First-principles data

crystal; symmetry; system; functional; outer atoms move out from slab middle (O) [Å]
monoclinic O5Ru2; C2/c; (001) surface, O-terminated, with O beneath; r2SCAN meta-GGA; 0.11